{"compound": "ScHfRuCo", "space_group": "P4mm", "method": "PBEsol", "volume [Å³/atom]": 15.6}